First-principles data

DFT-PBE run on Ag2CuAl2 [Immm], +0.5% biaxial strain in the (001) plane finished: longest center-to-vertex distance in the Al coordination polyhedron = 2.996 Å, perpendicular strain ε_⊥ along the (001) normal = -0.334 %
PBE+D3(BJ) run on orthorhombic AlB7P8 [Imm2, no. 44], P = 0.5 GPa finished: longest center-to-vertex distance in the Al coordination polyhedron = 2.067 Å, ΔV/V = -1.680 %
DFT-PBEsol run on orthorhombic Al4VNbSc2Sb4 [C222, no. 21], (010) biaxial strain, ε = -0.8% finished: longest center-to-vertex distance in the Al coordination polyhedron = 3.564 Å, perpendicular strain ε_⊥ along the (010) normal = 0.316 %
DFT-PBE run on orthorhombic Al2Sn [Immm, no. 71] finished: longest center-to-vertex distance in the Al coordination polyhedron = 3.219 Å
DFT-PBEsol run on YInAl2N4 [Pmmm], at 7.5 GPa finished: longest center-to-vertex distance in the Al coordination polyhedron = 2.236 Å, ΔV/V = -3.435 %
DFT-PBEsol run on Al4PAs3 [Amm2], -1.6% biaxial strain in the (001) plane finished: longest center-to-vertex distance in the Al coordination polyhedron = 2.452 Å, perpendicular strain ε_⊥ along the (001) normal = 1.597 %
DFT-r2SCAN run on InGaAl2As2Sb2 [Pm], -1.2% biaxial strain in the (001) plane finished: longest center-to-vertex distance in the Al coordination polyhedron = 2.644 Å, perpendicular strain ε_⊥ along the (001) normal = 0.633 %
DFT-PBE run on monoclinic Ga2Al6P7N [Cm, no. 8], +1.5% shear deformation between [001] and [010] (remark: doubtful: the result may have an error that comes from the set-up or the analysis) finished: longest center-to-vertex distance in the Al coordination polyhedron = 2.365 Å